Computed values

[AMSET without the carriers' screening of phonons (r2SCAN's bands fitted to HSE06's, with spin-orbit coupling)] ordered Mg0.75Hg0.25Te [P-43m]: POP share of the total electron scattering rate at 300 K (pure crystal) = 99 %, ratio of the maximum n-type power factor along the best axis to the worst-axis power factor at the same carrier concentration (AMSET, 300 K) = 1.0, (S²σ)_max along the best-performing axis (n-type, T = 300 K, AMSET) = 3.5 μW/(cm K²), AMSET n-type conductivity at 300 K for n = 10¹⁹ cm⁻³ = 180 S/cm, electron drift mobility μ computed using AMSET at a carrier density of 10¹⁹ cm⁻³ and 300 K = 112 cm² V⁻¹ s⁻¹
[AMSET without the carriers' screening of phonons (r2SCAN's bands fitted to HSE06's, with spin-orbit coupling)] chalcopyrite copper aluminum telluride: POP share of the total electron scattering rate at 300 K (pure crystal) = 91 %, ratio of the maximum n-type power factor along the best axis to the worst-axis power factor at the same carrier concentration (AMSET, 300 K) = 1.2, (S²σ)_max along the best-performing axis (n-type, T = 300 K, AMSET) = 36.2 μW/(cm K²), AMSET n-type conductivity at 300 K for n = 10¹⁹ cm⁻³ = 371 S/cm, electron drift mobility μ computed using AMSET at a carrier density of 10¹⁹ cm⁻³ and 300 K = 231 cm² V⁻¹ s⁻¹
[AMSET without the carriers' screening of phonons (r2SCAN's bands fitted to HSE06's, with spin-orbit coupling)] KSb3O4Cl2 [Amm2]: POP share of the total electron scattering rate at 300 K (pure crystal) = 85 %, ratio of the maximum n-type power factor along the best axis to the worst-axis power factor at the same carrier concentration (AMSET, 300 K) = 246.6, (S²σ)_max along the best-performing axis (n-type, T = 300 K, AMSET) = 3.4 μW/(cm K²), AMSET n-type conductivity at 300 K for n = 10¹⁹ cm⁻³ = 16 S/cm, electron drift mobility μ computed using AMSET at a carrier density of 10¹⁹ cm⁻³ and 300 K = 10 cm² V⁻¹ s⁻¹
[AMSET without the carriers' screening of phonons (r2SCAN's bands fitted to HSE06's, with spin-orbit coupling)] kesterite Cu2ZnSiS4 [I-4]: POP share of the total electron scattering rate at 300 K (pure crystal) = 90 %, ratio of the maximum n-type power factor along the best axis to the worst-axis power factor at the same carrier concentration (AMSET, 300 K) = 1.5, (S²σ)_max along the best-performing axis (n-type, T = 300 K, AMSET) = 6.3 μW/(cm K²), AMSET n-type conductivity at 300 K for n = 10¹⁹ cm⁻³ = 162 S/cm, electron drift mobility μ computed using AMSET at a carrier density of 10¹⁹ cm⁻³ and 300 K = 101 cm² V⁻¹ s⁻¹